Simulation summary

orthorhombic CsPbBr3 (Pnma)
functional: DFT (r2SCAN)
remark: doubtful: it includes the strain energy of another functional's geometry
relative energy vs. the Pm-3m polymorph: -13.36 meV atom⁻¹

hexagonal PuS (P6_3/mmc), relaxed from the NiAs structure type
functional: DFT (LDA)
remark: doubtful: it includes the strain energy of another functional's geometry
relative energy vs. the Pm-3m polymorph: -61.71 meV atom⁻¹

cubic perovskite KTaO3, P4mm starting geometry
functional: hybrid DFT (HSE06)
relative energy vs. the Pm-3m polymorph: 0.02 meV atom⁻¹
ν_VRH: 0.235
speed of sound (longitudinal, polycrystalline): 7.523 km/s
v_t (polycrystal): 4.430 km/s
θ_D from the mean sound velocity: 626.8 K
experiment: Poisson's ratio 0.27, Debye temperature 594 K (cubic perovskite, from elastic constants)

orthorhombic Si (Cmcm)
functional: DFT (r2SCAN)
remark: doubtful: it includes the strain energy of another functional's geometry
relative energy vs. the Pm-3m polymorph: 0.20 meV atom⁻¹

rhombohedral TaIr3 (R-3m)
functional: rev-vdW-DF2
remark: doubtful: it includes the strain energy of another functional's geometry
relative energy vs. the Pm-3m polymorph: 0.74 meV atom⁻¹

cubic perovskite SmNiO3, P4/mmm starting geometry
functional: MACE-MPA-0 (machine-learned potential)
relative energy vs. the Pm-3m polymorph: 0.00 meV atom⁻¹

orthorhombic CdAg3 (Cmcm)
functional: PET-OMAD-S (machine-learned potential)
relative energy vs. the Pm-3m polymorph: 11.62 meV atom⁻¹

orthorhombic PbHfS3 (Pnma)
functional: PET-OMat-S (machine-learned potential)
relative energy vs. the Pm-3m polymorph: -187.2 meV atom⁻¹

orthorhombic Sc3GaO (Pmmm)
functional: RPA@r²SCAN
relative energy vs. the Pm-3m polymorph: 69.30 meV atom⁻¹

orthorhombic NbAl3 (Pmm2)
functional: RPA@r²SCAN
relative energy vs. the Pm-3m polymorph: 19.96 meV atom⁻¹

LaSb (F-43m)
functional: vdW-DF
remark: doubtful: it includes the strain energy of another functional's geometry
relative energy vs. the Pm-3m polymorph: 177.1 meV atom⁻¹